Calculated properties

At the HSE06 with spin-orbit coupling where it matters, over all directions level, CdZnBe₂O₄ [Pc, #7] (carriers: electrons) shows an effective mass of electrons of 0.38 m0.

According to r2SCAN+rVV10, Al₂TaSbO₈ [Imm2, #44] has an effective mass of electrons of 0.81 m0.

At the r2SCAN, without spin-orbit coupling, over all directions level, SrPr2Lu2O7 [P21] shows an effective mass of electrons of 1.68 m0.

At the r2SCAN meta-GGA level, Bi₂GeO₅ [Cmc2₁, #36] shows an effective mass of electrons of 0.64 m0.

According to r2SCAN meta-GGA, Ga(OH)2F [P212121] has an effective mass of electrons of 0.43 m0.

At the r2SCAN+rVV10 level, GeAs₂O₇ [R3̄c, #167] shows an effective mass of electrons of 0.47 m0.

At the r2SCAN+rVV10 level, ScSbO₄ [I4₁md, #109] shows an effective mass of electrons of 0.38 m0.

According to r2SCAN, without spin-orbit coupling, over all directions, Sr₁₆Ag₂Zr₃Ti₁₁O₄₈ [P1, #1] has an effective mass of electrons of 0.96 m0.

According to r2SCAN+rVV10, CsPrMgTe₃ [Cmcm, #63] has an effective mass of electrons of 0.56 m0.

According to r2SCAN+rVV10, Cs2AgYF6 [Fm-3m] has an effective mass of electrons of 0.53 m0.

According to HSE06 with spin-orbit coupling where it matters, over all directions, ZnScGaO₄ [P2/m, #10] has an effective mass of electrons of 0.37 m0.

At the r2SCAN, without spin-orbit coupling, over all directions level, Zn3Be8GaTe12 [P1] shows an effective mass of electrons of 2.31 m0.

According to r2SCAN+rVV10, BaSrCdMoO₆ [R3̄, #148] has an effective mass of electrons of 3.82 m0.

At the r2SCAN, without spin-orbit coupling, over all directions level, PbMg4Zn14Sn3Te2O32 [C2] shows an effective mass of electrons of 0.29 m0.

At the r2SCAN, without spin-orbit coupling, over all directions level, LaBiGa₂O₆ [Cmc2₁, #36] shows an effective mass of electrons of 0.90 m0.

At the r2SCAN, without spin-orbit coupling, over all directions level, LiCuAl₂S₄ [Pc, #7] shows an effective mass of electrons of 0.30 m0.

According to HSE06 with spin-orbit coupling where it matters, over all directions, ZnAl₂O₄ spinel [Fd3̄m, #227] has an effective mass of electrons of 0.38 m0.

According to r2SCAN+rVV10, without spin-orbit coupling, over all directions, N-phase NaNbO₃ has an effective mass of electrons of 1.25 m0.

At the r2SCAN+rVV10 level, Na₃Pr₂YO₆ [Fddd, #70] shows an effective mass of electrons of 0.43 m0.

At the r2SCAN, without spin-orbit coupling, over all directions level, CaO [P6₃/mmc, #194] shows an effective mass of electrons of 0.73 m0. In the lab, CaO (phase not stated) shows an electron mass of 0.68 m_e (700 to 800 K, polaron, Hall mobility).

At the r2SCAN, without spin-orbit coupling, over all directions level, BeSiN2 [P212121] shows an effective mass of electrons of 0.57 m0.

According to r2SCAN, without spin-orbit coupling, over all directions, Cs₃K(TeO₃)₂ [P321, #150] has an effective mass of electrons of 1.88 m0.

At the r2SCAN+rVV10 level, Pb(SO₄)F₂ [P2₁/c, #14] shows an effective mass of electrons of 0.80 m0.

According to HSE06 with spin-orbit coupling where it matters, over all directions, Mg3ZnO4 [Pm-3m] has an effective mass of electrons of 0.31 m0.

According to r2SCAN, without spin-orbit coupling, over all directions, wurtzite BeTe has an effective mass of electrons of 0.36 m0.

At the r2SCAN+rVV10 level, Na₄MoO₄Te [P4̄2m, #111] shows an effective mass of electrons of 0.45 m0.

At the r2SCAN+rVV10 level, Cs₂AgCl₃ [Pnma, #62] shows an effective mass of electrons of 0.47 m0.

At the r2SCAN+rVV10, without spin-orbit coupling, over all directions level, Dy₃CdO₂(BH₄)₂Br₄F [P3, #143] shows an effective mass of electrons of 0.63 m0.

According to r2SCAN, without spin-orbit coupling, over all directions, α-quartz SiO₂ [P3₂21, #154] has an effective mass of electrons of 0.50 m0. As measured, SiO2 (amorphous) has an electron mass of 0.5 m_e (film, tunnelling effective mass, thermally grown thin oxide, Fowler-Nordheim tunnelling).

According to HSE06 with spin-orbit coupling where it matters, over all directions, Be₂GaPN₄ [Pc, #7] has an effective mass of electrons of 0.65 m0.

According to r2SCAN+rVV10, CsPrTeBr₂ [Pnma, #62] has an effective mass of electrons of 0.84 m0.

According to r2SCAN meta-GGA, GaClF₂ [P4/ncc, #130] has an effective mass of electrons of 0.48 m0.